Simulation summary

[RPBE] TaCo2Ni7 intermetallic (No. 129), compare: mixture: volume calculated with the RPBE functional = 11.84 Å^3/atom, RPBE enthalpy of formation ΔH_f at 0 K = -0.122 eV per atom, maximum local magnetic moment (RPBE) = 1.94 Bohr magnetons
[DFT-r2SCAN] hafnium platinum antimonide Hf3Pt4Sb4 (No. 121): magnetic moment = 0.00 μB per atom
[DFT-r2SCAN] CuLaBaTlO5 (No. 5): ΔH_f = -2.10 eV per atom
[DFT-HSE06] chromium sulfide chloride (No. 74): computed bandgap energy = 1.05 eV
[DFT-r2SCAN] lanthanum manganese germanide LaMnGe2 (No. 119): largest atomic magnetic moment = 3.75 Bohr magnetons, spontaneous magnetization = 0.02 T, abs(P(E_F)) = 11 %, FM stabilisation energy against the most favourable competing order = -118 meV per magnetic atom
[DD-r2SCANH with spin-orbit coupling] RbAlF4 (P4/mbm): computed bandgap energy = 13.55 eV
[r2SCAN+U] iron(II) titanate (No. 9): largest atomic magnetic moment = 3.40 Bohr magnetons, spontaneous magnetization = 0.00 T, FM stabilisation energy against the most favourable competing order = -23 meV per magnetic atom; vs lab value: FeTiO3 (R-3): ordered moment = 4 μB (for Fe, approximate, neutron diffraction)
[DFT-r2SCAN] cesium vanadium tungsten oxide CsVWO6 (No. 11): ΔH_f = -2.39 eV per atom
[r2SCAN+rVV10] cesium palladium gold selenide CsPd2AuSe4 (No. 65): crystal density = 5.92 g cm⁻³, ΔE vs. competing phases = 49 meV per atom, cohesive energy of the solid = 3.55 eV per atom
[DFT-HSE06] silver gallium telluride (No. 122): computed E_g^dir = 1.19 eV, crystal density = 5.82 g cm⁻³, ΔE vs. competing phases = -65 meV per atom; vs lab value: band gap = 1.32 eV (chalcopyrite, direct), density = 6.05 g/cm³ (chalcopyrite, X-ray)
[DFT-r2SCAN] Eu3CaN2Br2 (No. 8): largest atomic magnetic moment = 6.68 Bohr magnetons, spontaneous magnetization = 1.39 T, abs(P(E_F)) = 100 %, FM stabilisation energy against the most favourable competing order = 2 meV per magnetic atom
[an optimally tuned hybrid with spin-orbit coupling] ZnLaNTe (No. 186): computed bandgap energy = 2.58 eV
[r2SCAN+rVV10] cesium scandium chloride CsScCl3 (No. 194): ΔH_f = -2.37 eV per atom
[r2SCAN+rVV10] cadmium manganese selenide CdMnSe2 (No. 122): maximal altermagnetic spin-splitting energy = 0.10 eV, energy gain of the most stable altermagnetic configuration over the lowest non-altermagnetic one = 15.0 meV per magnetic atom
[PBEsol with Hubbard-I f levels] sodium europium oxide Na5EuO4 (No. 111): computed Hubbard-I band gap, where it vanishes or is determined by a 4f level = 2.8 eV
[DFT-r2SCAN] Fe3ZrF13 (R-3m): magnetic moment = 0.00 μB per atom